Simulation summary

rhombohedral LiNi$_2$TeO$_6$ (R3)
functional: r2SCAN+U
occupation n_2p per O atom: 5.1
oxygen 2p band centre (filled states only, valence band top at zero): -3.06 eV

monoclinic La$_8$Au$_2$In (C2/m)
functional: DFT (r2SCAN)
occupation n_5d per La atom: 2.3
normalized first moment of the occupied La 5d projected density of states about E$_F$: -1.20 eV
occupation n_4f per La atom: 0.1
normalized first moment of the occupied La 4f projected density of states about E$_F$: -1.05 eV
occupation n_5d per Au atom: 9.5
normalized first moment of the occupied Au 5d projected density of states about E$_F$: -5.05 eV